First-principles data

MnAs<sub>2</sub>O<sub>6</sub> in P-31m | DFT-r2SCAN | ρ<sub>calc</sub>: 5.32 g/cm^3 | formation energy ΔE<sub>cp</sub> relative to the most competing phases: -15 meV per atom | cohesive energy per atom: 4.42 eV per atom
LaScTeO<sub>6</sub> in P-31c | DFT-r2SCAN | ρ<sub>calc</sub>: 5.33 g/cm^3 | formation energy ΔE<sub>cp</sub> relative to the most competing phases: 7 meV per atom | cohesive energy per atom: 5.74 eV per atom
ordered Mg<sub>0.75</sub>Hg<sub>0.25</sub>S in P-43m | r2SCAN+rVV10 | ρ<sub>calc</sub>: 3.59 g/cm^3 | formation energy ΔE<sub>cp</sub> relative to the most competing phases: 57 meV per atom | cohesive energy per atom: 3.59 eV per atom
Mn5Co6Al in Cmmm | DFT-r2SCAN | ρ<sub>calc</sub>: 7.95 g/cm^3 | formation energy ΔE<sub>cp</sub> relative to the most competing phases: 50 meV per atom | cohesive energy per atom: 4.20 eV per atom | density of states at the Fermi energy: 0.58 per eV per atom
CoFe<sub>3</sub>(PO<sub>4</sub>)<sub>4</sub> in Pm | r2SCAN+U | ρ<sub>calc</sub>: 3.68 g/cm^3 | formation energy ΔE<sub>cp</sub> relative to the most competing phases: 20 meV per atom
ordered In<sub>0.875</sub>Ga<sub>0.125</sub>Sb in F-43m | r2SCAN+rVV10 | ρ<sub>calc</sub>: 5.66 g/cm^3 | formation energy ΔE<sub>cp</sub> relative to the most competing phases: 7 meV per atom | cohesive energy per atom: 2.94 eV per atom | density of states at the Fermi energy: 0.00 per eV per atom
MgSn(BO3)2 in R-3 | DFT-r2SCAN | ρ<sub>calc</sub>: 4.51 g/cm^3 | formation energy ΔE<sub>cp</sub> relative to the most competing phases: -22 meV per atom | cohesive energy per atom: 5.95 eV per atom
Sc<sub>3</sub>CrO<sub>6</sub> in R-3 | r2SCAN+U | ρ<sub>calc</sub>: 4.13 g/cm^3
Sc3PtAl3Si2 in P-62m | DFT-r2SCAN | ρ<sub>calc</sub>: 5.04 g/cm^3 | formation energy ΔE<sub>cp</sub> relative to the most competing phases: -41 meV per atom | cohesive energy per atom: 5.14 eV per atom | density of states at the Fermi energy: 0.41 per eV per atom
IrCu<sub>3</sub> in Pnma | DFT-r2SCAN | ρ<sub>calc</sub>: 12.89 g/cm^3 | formation energy ΔE<sub>cp</sub> relative to the most competing phases: 29 meV per atom | cohesive energy per atom: 4.66 eV per atom | density of states at the Fermi energy: 0.41 per eV per atom
chalcopyrite CuAlS2 in I-42d | r2SCAN+rVV10 | ρ<sub>calc</sub>: 3.53 g/cm^3 | formation energy ΔE<sub>cp</sub> relative to the most competing phases: -53 meV per atom | cohesive energy per atom: 4.48 eV per atom [experimental value: density = 3.47 g/cm³ (chalcopyrite)]
Th6Mn23-type Y6Fe23 in Fm-3m | DFT-r2SCAN | ρ<sub>calc</sub>: 6.82 g/cm^3 | formation energy ΔE<sub>cp</sub> relative to the most competing phases: -16 meV per atom | cohesive energy per atom: 4.57 eV per atom | density of states at the Fermi energy: 0.37 per eV per atom
Sr<sub>2</sub>Au<sub>3</sub>As in Imm2 | r2SCAN+rVV10 | ρ<sub>calc</sub>: 9.46 g/cm^3 | formation energy ΔE<sub>cp</sub> relative to the most competing phases: 37 meV per atom | cohesive energy per atom: 3.93 eV per atom | density of states at the Fermi energy: 0.20 per eV per atom
AlTaO4 in Pbcn | DFT-r2SCAN | ρ<sub>calc</sub>: 7.52 g/cm^3 | formation energy ΔE<sub>cp</sub> relative to the most competing phases: -27 meV per atom | cohesive energy per atom: 7.03 eV per atom [experimental value: density = 7.47 g/cm³ (alumotantite)]
Sr<sub>2</sub>NbO<sub>4</sub> in I4/mmm | DFT-r2SCAN | ρ<sub>calc</sub>: 5.40 g/cm^3 | formation energy ΔE<sub>cp</sub> relative to the most competing phases: 28 meV per atom | cohesive energy per atom: 6.08 eV per atom | density of states at the Fermi energy: 0.24 per eV per atom
Mg<sub>30</sub>ZnMnO<sub>32</sub> in P4/mmm | r2SCAN+U | ρ<sub>calc</sub>: 3.77 g/cm^3 | formation energy ΔE<sub>cp</sub> relative to the most competing phases: 7 meV per atom
LiGeTe<sub>2</sub> in P-1 | DFT-r2SCAN | ρ<sub>calc</sub>: 4.74 g/cm^3 | formation energy ΔE<sub>cp</sub> relative to the most competing phases: -14 meV per atom | cohesive energy per atom: 3.00 eV per atom [experimental value: LiGeTe2 (triclinic): density = 4.9 g/cm³ (X-ray density)]
Y<sub>4</sub>Ni<sub>3</sub>Al in Pmm2 | DFT-r2SCAN | ρ<sub>calc</sub>: 5.46 g/cm^3 | formation energy ΔE<sub>cp</sub> relative to the most competing phases: 58 meV per atom | cohesive energy per atom: 4.62 eV per atom | density of states at the Fermi energy: 0.65 per eV per atom
TiW<sub>5</sub> in Cmmm | DFT-r2SCAN | ρ<sub>calc</sub>: 16.91 g/cm^3 | formation energy ΔE<sub>cp</sub> relative to the most competing phases: 34 meV per atom | cohesive energy per atom: 7.46 eV per atom | density of states at the Fermi energy: 0.50 per eV per atom
Gd<sub>3</sub>GaO in Pnma | DFT-r2SCAN | ρ<sub>calc</sub>: 8.46 g/cm^3 | formation energy ΔE<sub>cp</sub> relative to the most competing phases: -4 meV per atom | cohesive energy per atom: 5.09 eV per atom | density of states at the Fermi energy: 0.29 per eV per atom
Pt<sub>4</sub>Si in P4/nmm | r2SCAN+rVV10 | ρ<sub>calc</sub>: 17.63 g/cm^3 | formation energy ΔE<sub>cp</sub> relative to the most competing phases: 2 meV per atom | cohesive energy per atom: 6.33 eV per atom | density of states at the Fermi energy: 0.45 per eV per atom
wurtzite-stannite CCdTS | r2SCAN+rVV10 | ρ<sub>calc</sub>: 4.83 g/cm^3 | formation energy ΔE<sub>cp</sub> relative to the most competing phases: 10 meV per atom | cohesive energy per atom: 3.69 eV per atom [experimental value: Cu2CdSnS4 (tetragonal, I-42m): density = 4.77 g/cm³ (X-ray density)]
gallium orthoarsenate in P2<sub>1</sub>/c | DFT-r2SCAN | ρ<sub>calc</sub>: 6.08 g/cm^3 | formation energy ΔE<sub>cp</sub> relative to the most competing phases: 23 meV per atom | cohesive energy per atom: 4.47 eV per atom [experimental value: GaAsO4 (hexagonal, P3121): density = 4.2 g/cm³ (calculated from X-ray cell)]
Ag<sub>2</sub>CdGeTe<sub>2</sub>Se<sub>2</sub> in C2 | DFT-r2SCAN | ρ<sub>calc</sub>: 5.79 g/cm^3 | formation energy ΔE<sub>cp</sub> relative to the most competing phases: 22 meV per atom | cohesive energy per atom: 2.82 eV per atom
ordered Cd<sub>0.5</sub>Zn<sub>0.5</sub>SiAs<sub>2</sub> in I-4 | r2SCAN+rVV10 | ρ<sub>calc</sub>: 4.93 g/cm^3 | formation energy ΔE<sub>cp</sub> relative to the most competing phases: 11 meV per atom | cohesive energy per atom: 3.33 eV per atom
AuSCl in P-1 | rev-vdW-DF2 | ρ<sub>calc</sub>: 6.08 g/cm^3 | formation energy ΔE<sub>cp</sub> relative to the most competing phases: 10 meV per atom
Y<sub>6</sub>TeO<sub>12</sub> in R-3 | r2SCAN+rVV10 | ρ<sub>calc</sub>: 5.54 g/cm^3 | formation energy ΔE<sub>cp</sub> relative to the most competing phases: -46 meV per atom | cohesive energy per atom: 6.75 eV per atom
ordered Sn<sub>0.25</sub>Ge<sub>0.75</sub> in P-4m2 | r2SCAN+rVV10 | ρ<sub>calc</sub>: 5.49 g/cm^3 | formation energy ΔE<sub>cp</sub> relative to the most competing phases: 47 meV per atom | cohesive energy per atom: 3.86 eV per atom | density of states at the Fermi energy: 0.02 per eV per atom
double perovskite cesium sodium scandium chloride in Fm-3m | r2SCAN+rVV10 | ρ<sub>calc</sub>: 3.23 g/cm^3 | formation energy ΔE<sub>cp</sub> relative to the most competing phases: -27 meV per atom | cohesive energy per atom: 3.94 eV per atom
In<sub>3</sub>GeO<sub>6</sub> in Cmc2<sub>1</sub> | DFT-r2SCAN | ρ<sub>calc</sub>: 6.58 g/cm^3 | formation energy ΔE<sub>cp</sub> relative to the most competing phases: 134 meV per atom | cohesive energy per atom: 4.46 eV per atom | density of states at the Fermi energy: 0.10 per eV per atom
V<sub>2</sub>RuN in P6<sub>3</sub>/mmc | DFT-r2SCAN | ρ<sub>calc</sub>: 8.10 g/cm^3 | formation energy ΔE<sub>cp</sub> relative to the most competing phases: 48 meV per atom | cohesive energy per atom: 5.91 eV per atom | density of states at the Fermi energy: 0.57 per eV per atom
Mn<sub>2</sub>FeTaO<sub>6</sub> in R3 | DFT-r2SCAN | ρ<sub>calc</sub>: 6.61 g/cm^3 | formation energy ΔE<sub>cp</sub> relative to the most competing phases: 4 meV per atom | cohesive energy per atom: 5.93 eV per atom